Within HSE06, Hf on Al's site in Ga3AlP4 (space group P-43m) (an ordered alloy) (remark: this method missed its lab check on levels) is found to have a zero-phonon line (ZPL) for hole capture at q = 0 of 1.68 eV, a relaxation energy for hole capture in charge state 0 of 0.09 eV, a luminescence peak if a centre of charge 0 captures a hole radiatively of 1.59 eV and a photoluminescence linewidth at 300 K for recombination of a valence-band hole with the defect in charge state 0 of 0.16 eV.

Os impurity in TiSi (titanium monosilicide) (space group Pnma) (Δμi ≤ 0 and vacancy E_f ≥ 0 as the only bounds on the rich limits, no limits from other compounds) was studied in optB86b-vdW on r2SCAN geometries (remark: the same calculation in r2SCAN missed its lab check), where its equilibrium activation energy for diffusion by the Ti vacancy mechanism, relative to its most stable site (Ti-rich limit) equals 7.88 eV and its equilibrium activation energy for diffusion by the Ti vacancy mechanism, relative to its most stable site (Si-rich limit) equals 4.42 eV.

Within r2SCAN+rVV10, a short-circuited Mo(110)/wurtzite Ga0.67Sc0.33N(0001)/Mo(110) capacitor (8 cation planes thick, ordered alloy with zigzag chains of the rarer cation, bcc Mo strained to fit the film, single domain, planes counted from the interface that the polarization points away from) (remark: not checked against measurements; the electrode is strained by up to 5.2%; an interface reacted) is found to have a cation–anion polar displacement along the film normal in cation plane 1 of 0.89 Å, a cation–anion polar displacement along the film normal in cation plane 2 of 0.58 Å, a cation–anion polar displacement along the film normal in cation plane 3 of 0.58 Å, a cation–anion polar displacement along the film normal in cation plane 4 of 0.59 Å, a cation–anion polar displacement along the film normal in cation plane 5 of 0.60 Å and a cation–anion polar displacement along the film normal in cation plane 6 of 0.60 Å.

Within rev-vdW-DF2, an ordered monolayer of the thiol C6H6S (R-SH → RS* + ½ H2, R = phenyl) on bare Ru(0001) (remark: not checked against measurements; a small difference, which magnifies errors; at one density or more, a ring has leant over, and binds through its carbons) is found to have an incremental reaction energy per added molecule (3.17 → 3.97 nm⁻², negative if exothermic) of -1.9 eV and an incremental reaction energy per added molecule (3.97 → 4.54 nm⁻², negative if exothermic) of -1.4 eV.